dissociative electron attachment to gas-phase CHF₂OCH₃ yielding H⁻ and CHF₂OCH₂, parent molecule: difluoromethyl methyl ether by B2GP-PLYP-D3(BJ)//ωB97X-D3(BJ) (remark: not checked against measurements) => thermodynamic energy threshold E_thr at 0 K 3.65 eV
dissociative electron attachment to gas-phase Y(SH)₂ forming SH⁻ and Y(SH) by r2SCAN-D4//ωB97X-D3(BJ) (remark: not checked against measurements) => thermodynamic energy threshold E_thr at 0 K 1.74 eV
dissociative ionization of gaseous Mg(SH) by electron impact yielding Mg⁺ + SH + 2 e⁻ by r2SCAN-D4//ωB97X-D3(BJ) (remark: not checked against measurements) => thermodynamic energy threshold E_thr at 0 K 9.62 eV
process e⁻ + (CF₃)₂CO → CF₃CO⁻ + CF₃ (DEA, gas phase), parent molecule: hexafluoroacetone by PBE0-D3(BJ)//ωB97X-D3(BJ) (remark: not checked against measurements) => thermodynamic energy threshold E_thr at 0 K 1.96 eV
gas-phase ion-pair formation e⁻ + InMe(iPr) → InMe⁻ + iPr⁺ + e⁻ by CCSD(T)//ωB97X-D3(BJ) (remark: not checked against measurements) => thermodynamic energy threshold E_thr at 0 K 7.97 eV
the gas-phase dissociative ionization e⁻ + ZrMe4 → ZrMe3⁺ + CH3 + 2 e⁻ by r2SCAN-D4//ωB97X-D3(BJ) (remark: not checked against measurements) => thermodynamic energy threshold E_thr at 0 K 9.27 eV
the gas-phase dissociative electron attachment e⁻ + SeO2F → SeOF + O⁻ by ωB97M-V//ωB97X-D3(BJ) (remark: not checked against measurements) => thermodynamic energy threshold E_thr at 0 K 0.89 eV
gas-phase dissociative ionization e⁻ + HfI(NMe2)2 → Hf(NMe2)2 + I⁺ + 2 e⁻ by ωB97M-V//ωB97X-D3(BJ) (remark: not checked against measurements; includes a large, rough spin-orbit shift) => thermodynamic energy threshold E_thr at 0 K 13.91 eV
gas-phase dissociative ionization e⁻ + AlBr3(OMe2) → AlBr3 + Me2O⁺ + 2 e⁻ by CCSD(T)//ωB97X-D3(BJ) (remark: not checked against measurements) => thermodynamic energy threshold E_thr at 0 K 11.30 eV
dissociative electron attachment to gas-phase Fe(C₆H₆) giving Fe⁻ + C₆H₆ by PBE0-D3(BJ)//ωB97X-D3(BJ) (remark: not checked against measurements) => thermodynamic energy threshold E_thr at 0 K 0.24 eV
C₂H₅⁻ formation by electron attachment to gas-phase C₂H₆ with loss of a neutral hydrogen atom, parent molecule: ethane by PBE0-D3(BJ)//ωB97X-D3(BJ) (remark: not checked against measurements) => thermodynamic energy threshold E_thr at 0 K 4.51 eV
gas-phase dissociative ionization e⁻ + SeMeBr → SeBr⁺ + CH3 + 2 e⁻ by CCSD(T)//ωB97X-D3(BJ) (remark: not checked against measurements) => thermodynamic energy threshold E_thr at 0 K 11.66 eV